r2SCAN+rVV10 run on clean InP(001)-(2×4) in the mixed-dimer model, reaction PH2C(CH3)3(g) → PHC(CH3)3* + H* (dissociative adsorption; PHC(CH3)3 goes to the In atom and H to the P atom) at the two atoms of one dimer (bare In and bare P), slab model with a 2.77 nm² lateral cell finished: P-In distance at the transition state (a bond that the reaction forms) = 2.58 Å, H-P distance at the transition state (a bond that the reaction forms) = 1.72 Å, P-H distance at the transition state (a bond that the reaction breaks) = 1.76 Å, lower bound on the transition state's imaginary frequency = 929 cm-1